{"formula": "La2Pd4Ge3Si", "sg": "P-4m2", "xc": "DFT-r2SCAN", "main component V_zz of the EFG tensor at La [×10²¹ V/m²]": 1.88, "EFG asymmetry parameter η at the La site": 0.41, "magnitude of the La quadrupole coupling constant [MHz]": 9.37, "highest-frequency La NQR line [MHz]": 1.97, "main component V_zz of the EFG tensor at Si [×10²¹ V/m²]": -3.77, "EFG asymmetry parameter η at the Si site": 0.00}
{"formula": "FeNa3Se3", "sg": "P2_1/c, #14", "xc": "DFT-r2SCAN", "main component V_zz of the EFG tensor at Fe [×10²¹ V/m²]": 2.75, "EFG asymmetry parameter η at the Fe site": 0.41}
{"formula": "HgTl2F4", "sg": "Cmmm, #65", "xc": "DFT-r2SCAN", "main component V_zz of the EFG tensor at Tl [×10²¹ V/m²]": -9.84, "EFG asymmetry parameter η at the Tl site": 0.38}
{"formula": "Sn2Cd2BaNa2", "sg": "R-3m, #166", "xc": "DFT-r2SCAN", "main component V_zz of the EFG tensor at Na [×10²¹ V/m²]": -0.24, "EFG asymmetry parameter η at the Na site": 0.00, "magnitude of the Na quadrupole coupling constant [MHz]": 0.612, "highest-frequency Na NQR line [MHz]": 0.306, "main component V_zz of the EFG tensor at Ba [×10²¹ V/m²]": 0.68, "EFG asymmetry parameter η at the Ba site": 0.00}
{"formula": "Bi2LuO4I", "sg": "P4/mmm, #123", "xc": "DFT-r2SCAN", "main component V_zz of the EFG tensor at Lu [×10²¹ V/m²]": -1.41, "EFG asymmetry parameter η at the Lu site": 0.00, "magnitude of the Lu quadrupole coupling constant [MHz]": 119, "highest-frequency Lu NQR line [MHz]": 25.5, "main component V_zz of the EFG tensor at Bi [×10²¹ V/m²]": -22.3, "EFG asymmetry parameter η at the Bi site": 0.00}
{"formula": "CrBa2O4", "sg": "Pnma, #62", "xc": "r²SCAN+U", "main component V_zz of the EFG tensor at Cr [×10²¹ V/m²]": 1.28, "EFG asymmetry parameter η at the Cr site": 0.08, "magnitude of the Cr quadrupole coupling constant [MHz]": 4.63, "highest-frequency Cr NQR line [MHz]": 2.31}
{"formula": "PtBiRaO6", "sg": "P312, #149", "xc": "DFT-r2SCAN", "main component V_zz of the EFG tensor at Ra [×10²¹ V/m²]": -28.9, "EFG asymmetry parameter η at the Ra site": 0.22, "main component V_zz of the EFG tensor at Bi [×10²¹ V/m²]": 25.5, "EFG asymmetry parameter η at the Bi site": 0.23, "magnitude of the Bi quadrupole coupling constant [MHz]": 260, "highest-frequency Bi NQR line [MHz]": 43.1}
{"formula": "K2Na2Sb2F10·3H2O", "sg": "Cmcm, #63", "xc": "DFT-r2SCAN", "main component V_zz of the EFG tensor at K [×10²¹ V/m²]": 0.44, "EFG asymmetry parameter η at the K site": 0.53, "magnitude of the K quadrupole coupling constant [MHz]": 0.645, "highest-frequency K NQR line [MHz]": 0.338, "main component V_zz of the EFG tensor at Na [×10²¹ V/m²]": -0.33, "EFG asymmetry parameter η at the Na site": 0.93}